Formula & Symmetry & Case & Method & Remark & Result \\
\hline
Pca21-phase Hf₀.₅Zr₀.₅O₂ doped with 6.25% Y and 6.25% Ga (cation-site basis) and containing 3.12% compensating O vacancies (O-site basis) & - & unstressed, a single quasi-random Hf₁₄Zr₁₄Y₂Ga₂O₆₂ supercell, uniform P reversal in which polar and spacer layers trade places & r2SCAN+rVV10 & not checked against measurements & energy barrier for polarization reversal 49.4 meV per formula unit; ΔE(reversed − initial), same dopant site occupancy 44.0 meV per formula unit; ferroelectric polarization Ps along c, half of the total reversal 2P_s 38.8 μC cm⁻² \\
aqueous cleavage of the Ge-Si bond of Ge(OSiH3)2(SiH3)-SiH3 (a cluster model of SiGe under its native oxide) by F⁻ & - & microsolvated by 3 extra waters, 1 mol/L etchant, associative route & LC-ωPBE-D3(BJ)/SMD//B3LYP-D4 & this method missed its lab check; no saddle was found, so a constrained structure stands in for it & G(TS1) − G(separated reactants) for Ge–F formation at 25 °C 50.9 kJ mol⁻¹ \\
Si vacancy with added 2 H near the interface of SiO2 on 4H-SiC(11-20) & - & Δz = 2.3 Å into 4H-SiC from interface 1 & HSE06 & one site in one model; a broken-symmetry spin state; this method missed its lab check & Et − Ev (0/-1), 4H-SiC 1.54 eV \\
[TiCl(OH)(H₂O)₄]2+ cation in aqueous media & - & S = 0 state in an octahedral environment & ωB97M-V/SMD//B3LYP-D4 with no outer waters & - & Wiberg index for the titanium–chlorine bond 0.96; Wiberg bond order of the Ti–hydroxide bond 1.40; WBI_min(Ti–OH2) 0.34; largest Ti–O(water) Wiberg bond index 0.47 \\
gallium zinc oxide (amorphous, 2 Ga per 1 Zn) & - & O atom (bonded to 2 Ga and 2 Zn; 3.08 Å from the defect) at an O vacancy holding one H (charge +1; as H on metal; the missing O was bonded to 3 Ga; nearest metals Ga at 1.9 Å, Ga at 2.4 Å, Ga at 2.6 Å, Ga at 3.0 Å and Zn at 3.3 Å) & r2SCAN & not checked against measurements; a learned potential made the glass; includes a lasting rearrangement of the glass; without the cell's charged background, about 0.2 eV higher per unit of positive charge; with the core hole its sign may differ & initial-state contribution to the O 1s binding energy shift from the average over O atoms in the defect-free film -0.19 eV; O 1s binding energy shift in the initial-state approximation, relative to the same atom without the defect -0.28 eV \\
the reaction Ni(tmeda)Cl* → NiCl* + tmeda* on Ni/Si-terminated NiSi(111) & - & tmeda: tetramethylethylenediamine & rev-vdW-DF2 & this method puts whole depositions too far uphill & reaction energy at infinite separation of the adsorbed species -0.21 eV \\
[Ni(H₂O)₆]^2+ + C₂H₄N₄ <=> [Ni(C₂H₄N₄)(H₂O)₅]^2+ + H₂O (aqueous) & - & ligand, in any protonation state: 3-amino-1,2,4-triazole & ωB97M-V/SMD//B3LYP-D4 with no outer waters & this method missed its lab check; the method's mean absolute error on like measurements is 8.1 log units & log K for binding at 25 °C 3.6; standard reaction Gibbs energy at 25 °C -20.6 kJ mol⁻¹ \\
freestanding GaN thin film with (112̄0) orientation and 10 cation layers derived from the wurtzite structure (P63mc) & - & 1 HCl adsorbed on each surface per 29 Å² cell & one-shot HSE06 on r2SCAN+rVV10 orbitals and geometries & not checked against measurements; sensitive to the arrangement of H; the k-mesh can miss a band edge & mean electron affinity χ of the two faces, referenced to the bulk conduction band minimum 4.58 eV \\
2×1-reconstructed Ge(001), otherwise H-terminated & - & reaction SiH3* → SiH* + H2(g) (elimination from an adsorbed fragment; the group's H leaves with one of its own H atoms) at the two atoms of one dimer (Ge-SiH3 and Ge-H), cell cross-section 2.56 nm² parallel to the surface & ωB97M-V//r2SCAN+rVV10 & not checked against measurements & activation barrier 2.27 eV; activation energy of the reverse reaction starting from the adsorbed products 0.24 eV \\
single layer of MoS₂ in which 1.4 S per nm² have been exchanged for Cl & - & removal of one surface atom as SCl2(g), simulation cell with a 1.40 nm² cross-section parallel to the surface & rev-vdW-DF2//r2SCAN+rVV10 & not checked against measurements; an upper bound & energy required for removal at the least strongly held site found, any ligands being taken from the surface 6.72 eV \\
indium zinc oxide (amorphous, 5 In per 1 Zn) & - & In atom (with a share of the trapped electrons; neighbours O at 2.13, 2.28 and 2.31 Å; nearest metal In at 3.19 Å; 3.54 Å from the defect) at interstitial H (charge -1; as a hydroxyl; nearest metals Zn at 2.4 Å, Zn at 2.5 Å, In at 2.7 Å, In at 2.7 Å and In at 3.5 Å) & LAK ΔSCF on r2SCAN geometries & not checked against measurements; a learned potential made the glass; it may ionize in a larger cell; metals trap two of the electrons, and in HSE06 such forms are almost never as stable as charge +1; includes a lasting rearrangement of the glass; without the cell's charged background, about 0.2 eV higher per unit of positive charge & In 3d core-level shift (CLS) from the mean In binding energy in the pristine film -0.41 eV \\
surface reaction Ti(C₆H₆)(NH₂)_ads → Ti(NH₂)_ads + C₆H₆_ads at the N/Ti-terminated (100) surface of TiN & - & - & r2SCAN+rVV10//rev-vdW-DF2 & the same calculation in rev-vdW-DF2 missed its lab check & barrier height from the adsorbed reactant to the transition state 1.80 eV \\
monoclinic HfO2 & P21/c & vacancy of O next to a vacancy of O, in its lowest form at each charge & HSE06 & the pair may not be bound; the supercell may bias an open shell's anisotropy; not checked against measurements & E_f(strained) − E_f(unstrained) for q = +3 at EF = E_VBM, hydrostatic ΔV/V0 = -1.5% -17 meV; E_f(strained) − E_f(unstrained) for q = +3 at EF = E_VBM, hydrostatic ΔV/V0 = +1.5% -34 meV; formation energy at -2% (001) biaxial strain relative to the unstrained crystal, charge state +3, Fermi level at the valence band maximum -304 meV; formation energy at +2% (001) biaxial strain relative to the unstrained crystal, charge state +3, Fermi level at the valence band maximum -4 meV; change in defect formation energy at -1% strain under uniaxial stress along [100], charge state +3, Fermi level at the VBM -94 meV; change in defect formation energy at +1% strain under uniaxial stress along [100], charge state +3, Fermi level at the VBM 77 meV \\
CH₃ adsorbed on CH₂CHCH₂-precovered Mo(110) with 2.7 CH₂CHCH₂ per nm² & - & 1.12 nm² of surface per periodic cell & rev-vdW-DF2 & - & sum of net atomic Bader charges over the adsorbate -0.54 e; Δφ on adsorption -0.14 eV; highest harmonic vibrational frequency of the adsorbate 2815 cm^-1 \\
amorphous oxide with a metal composition of In:Ga:Zn = 1:1:2 & - & Zn atom (neighbours O at 1.86, 1.88 and 2.00 Å; nearest metal Zn at 3.00 Å; 1.99 Å from the defect) at an O vacancy (charge +1; the missing O was bonded to 2 In and 2 Zn; nearest metals Zn at 2.0 Å, In at 2.1 Å, In at 2.3 Å, Zn at 2.5 Å and In at 3.2 Å) & r2SCAN & not checked against measurements; a learned potential made the glass; the isotropic part lacks core polarization; this form is never the stable one in HSE06 & contact hyperfine coupling to the Zn-67 nucleus 38.6 MHz; principal value of A(⁶⁷Zn) with the smallest magnitude 32.5 MHz; ⁶⁷Zn hyperfine tensor eigenvalue of second-largest magnitude 35.8 MHz; ⁶⁷Zn HFC tensor principal value of greatest magnitude 47.4 MHz \\
monoclinic HfO₂(010) sandwiched between TiN(001) electrodes & - & N on O's site (4.3 Å into the monoclinic HfO2(010) from the electrode's outer plane; nearest its centre are N at 0.0 Å, Hf at 2.1 Å and Hf at 2.2 Å) in a stack & PBEsol on r2SCAN geometries & atoms' shifts narrowly missed their lab check; one small model of the interface; the stack has a lower, rebuilt form; includes a wider rearrangement of the stack & defect-induced initial-state ΔEB(O 1s) for one atom at a distance of 3.8 Å from the defect center 0.00 eV; change in O 1s binding energy on introducing the defect (initial-state model, single atom, lower in value of 2 kinds of site 3.9 Å from the defect centre) -0.24 eV; defect-induced initial-state O 1s binding-energy shift for one atom 3.9 Å from the defect center (higher-valued of 2 site types at that distance) 0.47 eV \\